DFT-r2SCAN run on intermetallic Sc₃Co₈Al [R3m] finished: product of resistivity and electron mean free path along the least favourable axis = 14.4 ×10⁻¹⁶ Ω m², transport spin polarization = 41 %
DFT-r2SCAN run on intermetallic MgInSn₄ [P2₁/c] finished: product of resistivity and electron mean free path along the least favourable axis = 16.0 ×10⁻¹⁶ Ω m²